At the one-shot HSE06 on r2SCAN+rVV10 orbitals and geometries level, a freestanding ZrO2 membrane with (101) faces and 8 cation layers, derived from the polar oIII polymorph (Pca2_1) (polar axis along c, 1 H2O adsorbed on each surface per 37 Å² cell) (remark: not checked against measurements; includes the effect of the field from its faces' net charge; it may have no barrier to the lower form; only metastable) shows a surface excess energy per unit area relative to the parent crystal and gaseous H2O at 0 K, averaged over both sides of 0.990 J m⁻² and an E_form from bulk monoclinic P21/c and free molecular H2O at 0 K of 348.8 meV per cation.
At the one-shot HSE06 on r2SCAN+rVV10 orbitals and geometries level, a substrate-free Hf0.5Zr0.5O2 film 6 cation layers thick, cut parallel to the (001) plane of the tetragonal P42/nmc crystal (orientation given in the axes of a 3.6 × 3.6 × 5.2 Å cell, Hf planes alternating with Zr planes, 1 HF per surface, in-plane cell area 26 Å²) (remark: not checked against measurements; the film left that phase as it relaxed, and what it became depends on the search) shows a surface excess energy per unit area relative to the parent crystal and gaseous HF at 0 K, averaged over both sides of -0.130 J m⁻², an E_form from bulk monoclinic P21/c and free molecular HF at 0 K of 90.9 meV per cation and an average adsorption energy E_ads per HF molecule, referenced to the clean slab (negative if favourable) of -2.284 eV.
At the PBEsol on r2SCAN+rVV10 geometries level, a freestanding (111)-oriented monoclinic HfO2 (P21/c) thin film with a thickness of 2 cation layers (bare slab, in-plane cell relaxed, areas from the unrelaxed cell) (remark: not checked against measurements; the film left that phase as it relaxed, and what it became depends on the search) shows a slab energy in excess of the bulk crystal divided by the total area of both surfaces of 0.918 J m⁻², an energy with respect to the bulk monoclinic (P21/c) phase of 696.2 meV per cation and an absolute vacuum-level difference between the two surfaces of 0.00 eV.